Computed values

According to rev-vdW-DF2, the band of the Si-O stretch of OH bonded to Si (the lower in wavenumber of 2 such; one mode per cell) at the reacting site after the step O-H* + SiMe3(NMe2) → O-SiMe3* + HNMe2 on α-quartz SiO2(0001) with 9.7 geminal silanols per nm² (cell area 1.4 nm²) (remark: not checked against measurements; the product may have lower forms; less sure, as it couples to atoms that were held) has an infrared intensity per cell for polarization perpendicular to the surface of 7.8 km/mol.
At the r2SCAN+rVV10 level, the band of the antisymmetric C-H stretch of CH2 bonded to C and N (the higher in wavenumber of 2 such; 2 modes per cell) at the reacting site after the step Hf(NEtMe)4 → Hf(NEtMe)3* + NEtMe* on bare Ge(100), with buckled dimers (p(2×2)) (1.3 nm² cell) (remark: not checked against measurements; the product may have lower forms) shows an infrared intensity per cell for polarization perpendicular to the surface of 3.4 km/mol.
According to r2SCAN+rVV10, the band of the antisymmetric Ru-C stretch of C bonded to O and Ru (mixed with the skeletal bend at Ru bonded to six C and O; one mode per cell) at the reacting site after the step Ru(chd)(CO)3 → Ru(chd)(CO)2* + CO (chd = 1,3-cyclohexadiene) on hydroxylated α-Al2O3(0001) with a bridging OH density of 15.3 nm⁻² (cell area 1.4 nm²) (remark: not checked against measurements; the product may have lower forms) has an infrared intensity per cell for polarization perpendicular to the surface of 0.9 km/mol.
At the PBEsol level, the band of the scissor of NH2 bonded to Hf and Si (3 modes per cell) at the reacting site after the step N-HfCl3* + N2H4 → N-HfCl2(NHNH2)* + HCl (earlier: HfCl4 binds at N-H and loses Cl as HCl) on (0001) face of beta-Si3N4 carrying 6.0 NH2 sites and 6.0 NH sites per nm² (cell area 1.5 nm²) (remark: not checked against measurements; the product may have lower forms) shows an infrared intensity per cell for polarization perpendicular to the surface of 40 km/mol.
At the PBEsol level, the band of the umbrella of CH3 bonded to O (3 modes per cell) at the reacting site after the step Si-H* + Hf(OMe)4 → Si-Hf(OMe)3* + MeOH on Si(100)-(2×1), with one H on each dimer atom (1.2 nm² cell) (remark: not checked against measurements; the product may have lower forms) shows an infrared intensity per cell for polarization perpendicular to the surface of 0.9 km/mol.
According to r2SCAN+rVV10, the band of the Mo-Cl stretch of Cl bonded to Mo (mixed with the In-O stretch of OH bonded to Ga and In; one mode per cell) at the reacting site before the step O-MoO2Cl* + H2O → O-MoO2(OH)* + HCl (earlier: MoO2Cl2 binds at O-H and loses Cl as HCl) on amorphous InGaZnO4 with 6.9 OH/nm² (cell area 1.2 nm²) (remark: not checked against measurements; one small patch, and a learned potential made the glass; less sure, as it couples to atoms that were held) has an infrared intensity per cell for polarization perpendicular to the surface of 9.3 km/mol.
According to PBEsol, the band of the rock of PH2 bonded to Si (one mode per cell) at the reacting site after the step PH3(g) → PH2* + H* (at the two atoms of one dimer (bare Si and bare Si)) on adsorbate-free Si0.25Ge0.75(001)-2×1 (cell area 2.5 nm²) (remark: not checked against measurements; the product may have lower forms) has an infrared intensity per cell for polarization perpendicular to the surface of 1.7 km/mol.
At the PBEsol level, the band of the bend of SH bonded to Si and Zn (mixed with the rock of CH3 bonded to Si; the higher in wavenumber of 2 such; one mode per cell) at the reacting site after the step S-H* + SiMe3(NMe2) → S-SiMe3* + HNMe2 on zinc-blende ZnS(110), with one H2S for each top Zn, a third of them split into SH and H (1.2 nm² cell) (remark: not checked against measurements; the product may have lower forms; rough, from few k-points) shows a sum of the two in-plane components of the infrared intensity per cell of 120 km/mol.
According to rev-vdW-DF2, the band of the bend of OH bonded to two Hf (the 4th highest in wavenumber of 4 such; one mode per cell) at the reacting site after the step O-H* + Si(nPr)Cl3 → O-Si(nPr)Cl2* + HCl on hydroxylated monoclinic HfO2(-111) slab carrying 2.3 bridging and 2.3 terminal OH groups per square nanometer (cell area 1.3 nm²) (remark: not checked against measurements; the product may have lower forms) has an infrared intensity per cell for polarization perpendicular to the surface of 0.2 km/mol.
According to rev-vdW-DF2, the band of the C-H stretch of CH3 bonded to C (the lower in wavenumber of 2 such; one mode per cell) at the reacting site after the step Pt(MeCp)Me3 → Pt(MeCp)Me2* + Me* on clean Ir(111) (cell area 1.0 nm²) (remark: not checked against measurements; other bonds also changed, which the equation doesn't show; the product may have lower forms) has an infrared intensity per cell for polarization perpendicular to the surface of 0.0 km/mol.
According to r2SCAN+rVV10, the band of the in-plane vibration of H bonded to three Mo (the higher in wavenumber of 2 such; one mode per cell) at the reacting site after the step AlHMe2 → AlMe2* + H* on clean Mo(110) (cell area 1.1 nm²) (remark: not checked against measurements; the product may have lower forms) has an infrared intensity per cell for polarization perpendicular to the surface of 0.1 km/mol.
According to rev-vdW-DF2, the band of the symmetric Ru-O stretch of OH bonded to three Ru (one mode per cell) at the reacting site after the step H2O → OH* + H* (H2O dissociates at a bond to H) on bare Ru(0001) (1.0 nm² cell) (remark: not checked against measurements; the product may have lower forms) has an infrared intensity per cell for polarization perpendicular to the surface of 1.9 km/mol.